Computed values

Q: What does DFT-HSE06 give for an N dangling bond back-bonded to two Si with H added, near the interface of Si₃N₄ with the polar faces of GaN (5.4 Å deep in a-Si₃N₄ on Ga-face GaN (0001), interface 1) (remark: one site in one model; a lower structure may be missing; not checked against measurements)?
A: The Eb (>0 bound) vs. interstitial H at 1.8 Å in a-Si₃N₄, EF at mid-gap of GaN is 0.64 eV and the Eb (>0 bound) vs. interstitial H at 1.8 Å in a-Si₃N₄, EF = E_CBM(GaN) is 0.83 eV.